Task: estimate the DFT (PBEsol) result for Ni2VAl (No. 225).
Answer: ΔHf -0.39 eV atom⁻¹

Q: What does DFT-LDA give for W2RuCo5 (No. 38) (remark: doubtful: it includes the strain energy of another functional's geometry)?
A: The ΔHf is -0.15 eV atom⁻¹.

Q: What does PET-OMat-S (machine-learned potential) give for B6PN3Sb2 (P3m1)?
A: The ΔHf is 0.28 eV atom⁻¹.

Q: What does HSE06 hybrid DFT give for CuGaBr4 (No. 82)?
A: The ΔHf is -0.89 eV atom⁻¹.

Q: What does vdW-DF-C09 give for MgSc2HfO (No. 123) (remark: doubtful: it includes the strain energy of another functional's geometry)?
A: The ΔHf is -1.28 eV atom⁻¹.

Task: estimate the SevenNet-l3i5 (machine-learned potential) result for Nb2Au (No. 140).
Answer: ΔHf 0.05 eV atom⁻¹

Q: What does r2SCAN meta-GGA give for CsMg2Ca2As3 (No. 47)?
A: The ΔHf is -0.95 eV atom⁻¹.

Task: estimate the PBEsol+D3(BJ) result for NaAg2AlF6 (No. 225) (remark: doubtful: it includes the strain energy of another functional's geometry).
Answer: ΔHf -2.35 eV atom⁻¹

Task: estimate the SCAN result for MgAs2O6 (P-421m).
Answer: ΔHf -1.67 eV atom⁻¹

Q: What does MS2 give for H2TeAsF5 (P21) (remark: doubtful: it includes the strain energy of another functional's geometry)?
A: The ΔHf is -1.41 eV atom⁻¹.

Task: estimate the r2SCAN meta-GGA result for Pt2Pd2GeSi3 (No. 6).
Answer: ΔHf -0.57 eV atom⁻¹

Q: What does r2SCAN meta-GGA give for TiWCN (No. 160)?
A: The ΔHf is -0.80 eV atom⁻¹.

Q: What does DFT (PBEsol) give for Cu2GaAlS2Se2 (No. 5)?
A: The ΔHf is -0.62 eV atom⁻¹.

Q: What does SevenNet-0 (machine-learned potential) give for KRuO3 (No. 11)?
A: The ΔHf is -1.22 eV atom⁻¹.

Q: What does MACE-MPA-0 (machine-learned potential) give for SnMo2Se8 (No. 164) (remark: doubtful: it includes the strain energy of another functional's geometry)?
A: The ΔHf is -0.04 eV atom⁻¹.

Task: estimate the HSE06 hybrid DFT result for Au5In (No. 155).
Answer: ΔHf -0.10 eV atom⁻¹

Q: What does r2SCAN meta-GGA give for NbCoSi (P-62m) (remark: doubtful: it includes the strain energy of another functional's geometry)?
A: The ΔHf is -0.49 eV atom⁻¹.

Task: estimate the r2SCAN meta-GGA result for Pb2Hg3SSe4 (R3m).
Answer: ΔHf -0.38 eV atom⁻¹

Task: estimate the SevenNet-0+D3(BJ) (machine-learned potential) result for Er2Zr2O7 (No. 12).
Answer: ΔHf -3.47 eV atom⁻¹

Task: estimate the r2SCAN meta-GGA result for Lu2Pd3ZnSi4 (P-4m2).
Answer: ΔHf -0.76 eV atom⁻¹

Q: What does MS-B86bl give for NbFe3 (Pm-3m)?
A: The ΔHf is 0.03 eV atom⁻¹.

Q: What does DFT (PBEsol) give for Na2LiTiCl6 (No. 164)?
A: The ΔHf is -1.71 eV atom⁻¹.

Q: What does PET-OMat-S (machine-learned potential) give for Ni4Al (No. 87)?
A: The ΔHf is -0.32 eV atom⁻¹.

Q: What does DFT (PBEsol) give for PdZn2Al (P63/mmc)?
A: The ΔHf is -0.39 eV atom⁻¹.